- MgZn3O4 (space group Pmc21), P substituting for O (site 3 of 4), 1 in 16: r²SCAN highest spin moment of any atom 0.327 μB
- Ge4 Ti6 Zr1 (space group R-3m, #166): PET-OMat-S (machine-learned potential) V/N 16.7 Å³ per atom
- Ca1 In4 Mg6 (space group P-6m2, #187), neutral Mg monovacancy (V_Mg) (11-fold site), 33-atom cell, from the pure elements: r²SCAN (remark: doubtful: the cells may differ in a second way, such as a distortion that only some of them made, so their differences needn't come from the stated change) formation enthalpy 0.84 eV
- Co1 Si1 Ti1 (space group C2/m, #12): GGA-PBEsol density of electronic states g(E) within roughly 0.4 eV on either side of the Fermi level 0.697 states/eV per atom
- C8 Nb1 Si4 Zr3 (space group Pm, #6), neutral Zr antisite on the Si site (Zr_Si) (site 4 of 4), 32-atom cell, from the pure elements: r2SCAN+SOC formation enthalpy -0.07 eV
- Ag1 Cu1 La2 (space group Pmn21, #31), (010)-oriented surface, 15.0 Å film: HSE density of electronic states g(E) within roughly 0.2 eV on either side of the Fermi level 0.661 states/eV per atom
- GeS, sheet: rMS-RPBEl (remark: doubtful) electron affinity 3.73 eV
- 2H-tantalum disulfide, nanosheet, 2 layers: rev-vdW-DF2 energy of cleavage 0.38 J m-2
- Ge1 La1 Rh1 (space group C2/m, #12), (010)-oriented surface, 8.8 Å film: WC density of electronic states g(E) within roughly 0.2 eV on either side of the Fermi level 0.782 states/eV per atom
- Mn4GaAl5 (space group C2/m), (100) surface, 17.7 Å film: r²SCAN E_vac − E_F 4.56 eV
- Au2 Bi1 Mg1 (space group P4/mmm, #123), (110)-oriented surface, 9.7 Å film: r²SCAN density of electronic states g(E) within roughly 0.2 eV on either side of the Fermi level 0.318 states/eV per atom
- C3 Cr2 N1 Ti2 (space group R-3m, #166): r²SCAN a 2.947 Å, c-axis length 28.77 Å
- Ga1 Hf2 Mn3 (space group P63/mmc, #194): r²SCAN density of electronic states g(E) within roughly 0.4 eV on either side of the Fermi level 0.826 states/eV per atom
- GeS2 (germanium disulfide) (space group Fdd2, #43), (010)-oriented surface, 9.4 Å film: GGA-PBEsol surface energy 0.26 J m-2
- Al6 Au2 Pd1 (space group Immm, #71), (100)-oriented surface, 6.3 Å film: r²SCAN average nearest-neighbour interatomic distance 2.543 Å, separation of the film's two opposite outermost atomic planes 4.210 Å, shortest nearest-neighbor distance 2.508 Å
- Fe4 Si4 Y3 (space group I-43m, #217), neutral Y monovacancy (V_Y), 33-atom cell: r²SCAN mean outward displacement of first-shell atoms from the defect site -0.073 Å, greatest distance moved by any host atom 0.131 Å
- F2 Ni1 Pt1 (space group R-3m, #166): r²SCAN highest spin moment of any atom 1.710 μB
- Ga4 Ir3 Pt1 (space group P4/mmm, #123), Ga-site Zn (Zn_Ga) (14-fold site), 1 in 16: r²SCAN density of electronic states g(E) within roughly 0.4 eV on either side of the Fermi level 0.236 states/eV per atom
- L21 TaCo2Al, Ta-site Ca (Ca_Ta), 1 in 8: r²SCAN a 5.945 Å, average distance from the dopant site to its 8 nearest neighbors 2.696 Å, change in cell volume per atom 1.219 %
- ordered In0.4Ga0.6Sb (space group I-4m2, #119): PET-MAD-S 1.6 (machine-learned potential) V/N 31.3 Å³ per atom
- TaNi (space group P4/mmm), neutral Ta vacancy, 32-atom cell, Ni-rich: PET-OMat-S (machine-learned potential) formation enthalpy 1.48 eV
- ordered LaRuGe0.5Si0.5 (space group P4mm, #99), neutral Ru interstitial (Ru_i), 24-atom cell: r²SCAN greatest distance moved by any host atom 0.342 Å
- rock-salt SrO (space group Fm-3m), Ta substituting for Sr, 1 in 16: PBEsol+SOC (remark: doubtful) total magnetic moment per cell 0.384 μB, highest spin moment of any atom 0.117 μB, highest atom-resolved orbital moment m_L in absolute value 0.010 μB
- In1 Pd2 Pu2 (space group P4/mbm, #127): GGA-PBEsol (remark: not the ground state) net spin moment 2.17 μ_B/atom
- Ca2Rh3As (space group R-3m), Ni substituting for Rh, 1 in 12: r2SCAN+SOC density of electronic states g(E) within roughly 0.4 eV on either side of the Fermi level 0.497 states/eV per atom
- BaSbAsP (space group C2): MACE-MPA-0 (machine-learned potential) aggregate shear-wave velocity V_S 1.714 km s⁻¹, Θ_D (elastic) 183.8 K
- Cr2 Pt4 Rh3 (space group C2/m, #12), (001)-oriented surface, 7.6 Å film: r2SCAN+rVV10 (remark: not the ground state; doubtful) net spin moment 0.28 μ_B/atom
- Al3 Ti2 Zn3 (space group Pmmm, #47), neutral Zn monovacancy (V_Zn) (next to 6 Al, 4 Ti and 2 Zn), 32-atom cell: AM05 (remark: doubtful: the average over energy may be far from the value at the Fermi level itself, and can even change the other way) density of electronic states g(E) within roughly 0.4 eV on either side of the Fermi level 0.414 states/eV per atom
- InGaAs2, (110) film, about 8 Å thick, with Sb for the outermost As: HISS+SOC VBM depth below vacuum 4.95 eV
- Fe1 La1 Si2 (space group Cmcm, #63), (001)-oriented surface, 4.0 Å film: PBEsol+SOC density of electronic states g(E) within roughly 0.2 eV on either side of the Fermi level 0.801 states/eV per atom, highest spin moment of any atom 1.614 μB, highest atom-resolved orbital moment m_L in absolute value 0.063 μB
- Al1 Co1 U1 (space group P-62m, #189), (10-10)-oriented surface, 22.3 Å film: r²SCAN (remark: doubtful: it includes the strain energy of another functional's geometry) surface energy 1.81 J m-2
- ordered Hg0.5Zn0.5Se0.5Te0.5 (space group Pmn21, #31), (110)-oriented surface, 7.7 Å film: DFT-LDA electron affinity 4.21 eV